Computed values

According to r²SCAN, Y₃AuO (Cmcm) has a bulk modulus of 90 GPa.
According to r²SCAN, Sr₂PtAu (Amm2) has a bulk modulus of 50 GPa.
According to r2SCAN+rVV10, V₂Te₃ (C2/m) has a bulk modulus of 30 GPa.
According to r²SCAN, MgTeO₃ (Pnma) has a bulk modulus of 58 GPa.